Simulation summary

Ta6Co7 (space group R-3m) by r2SCAN, with independent particles -> film's extinction coefficient k at 193 nm 2.43, film's refractive index n at 193 nm 1.55
Ru2Al3 (space group I4/mmm) by r2SCAN, with independent particles -> film's extinction coefficient k at 193 nm 2.16, film's refractive index n at 193 nm 2.60, thickness for an optical density of 3 at 193 nm 47 nm
SbTe2Se6 (space group P-1) by r2SCAN+rVV10 with the gap of HSE06, with independent particles -> film's extinction coefficient k at 193 nm 1.44, film's refractive index n at 193 nm 1.54
Sr3Ga3TaSi2O14 (space group P321) by r2SCAN with the gap of HSE06, with independent particles -> film's extinction coefficient k at 193 nm 0.21, film's refractive index n at 193 nm 2.24
IST (space group Immm) by r2SCAN, with independent particles -> film's extinction coefficient k at 193 nm 1.88, film's refractive index n at 193 nm 1.23
Ga3ZnY4 (space group Imm2) by r2SCAN, with independent particles -> film's extinction coefficient k at 193 nm 2.34, film's refractive index n at 193 nm 1.50, thickness for an optical density of 3 at 193 nm 46 nm
HfZn4 (space group Imma) by r2SCAN, with independent particles -> film's extinction coefficient k at 193 nm 2.50, film's refractive index n at 193 nm 1.02
BiMgCa (space group Pnma) by r2SCAN+rVV10, with independent particles -> film's extinction coefficient k at 193 nm 1.86, film's refractive index n at 193 nm 0.84, thickness for an optical density of 3 at 193 nm 62 nm
ZnGaSnSb3 (space group I-42d) by r2SCAN+rVV10 with the gap of HSE06, with independent particles -> film's extinction coefficient k at 193 nm 2.42, film's refractive index n at 193 nm 0.96
Al3BN4 (space group Cm) by r2SCAN with the gap of HSE06, with independent particles -> film's extinction coefficient k at 193 nm 0.20, film's refractive index n at 193 nm 2.67
ZnGdSi3 (space group I4mm) by r2SCAN+rVV10, with independent particles -> film's extinction coefficient k at 193 nm 2.35, film's refractive index n at 193 nm 0.88
Ni3Li2F8 (space group C2/m) by r2SCAN+U with the gap of HSE06, with independent particles -> film's extinction coefficient k at 193 nm 0.02, film's refractive index n at 193 nm 1.64
La2ZnIrO6 (space group P21/c) by r2SCAN with the gap of HSE06, with independent particles -> film's extinction coefficient k at 193 nm 0.98, film's refractive index n at 193 nm 2.69, thickness for an optical density of 3 at 193 nm 104 nm
In2Sc3Te6 (space group C2/m) by r2SCAN+rVV10, with independent particles -> film's extinction coefficient k at 193 nm 1.73, film's refractive index n at 193 nm 1.13
HgRh4Y3 (space group R-3m) by r2SCAN, with independent particles -> film's extinction coefficient k at 193 nm 2.16, film's refractive index n at 193 nm 1.52, thickness for an optical density of 3 at 193 nm 50 nm
Sn8Ba3Li4 (space group C2/m) by r2SCAN, with independent particles -> film's extinction coefficient k at 193 nm 1.78, film's refractive index n at 193 nm 0.85
rhombohedral antimony tritelluride by r2SCAN+rVV10 with the gap of HSE06, with independent particles -> film's extinction coefficient k at 193 nm 1.21, film's refractive index n at 193 nm 1.27
GaV2C MAX phase by r2SCAN, with independent particles -> film's extinction coefficient k at 193 nm 3.05, film's refractive index n at 193 nm 2.00, thickness for an optical density of 3 at 193 nm 34 nm
PtMg2Si (space group P6_3/mmc) by r2SCAN, with independent particles -> film's extinction coefficient k at 193 nm 1.79, film's refractive index n at 193 nm 1.33, thickness for an optical density of 3 at 193 nm 62 nm
NiTm2BaO5 (space group Pnma) by r2SCAN with the gap of HSE06, with independent particles -> film's extinction coefficient k at 193 nm 0.24, film's refractive index n at 193 nm 2.39
Al4Co5Ge (space group P4/mmm) by r2SCAN, with independent particles -> film's extinction coefficient k at 193 nm 2.44, film's refractive index n at 193 nm 2.43, thickness for an optical density of 3 at 193 nm 42 nm
MgBa3Si8 (space group R32) by r2SCAN, with independent particles -> film's extinction coefficient k at 193 nm 2.15, film's refractive index n at 193 nm 0.87
Li4HgBi3 (space group P4/mmm) by r2SCAN+rVV10, with independent particles -> film's extinction coefficient k at 193 nm 2.16, film's refractive index n at 193 nm 1.01
In16Ni3Ca4 (space group P4/mmm) by r2SCAN, with independent particles -> film's extinction coefficient k at 193 nm 1.97, film's refractive index n at 193 nm 0.67, thickness for an optical density of 3 at 193 nm 59 nm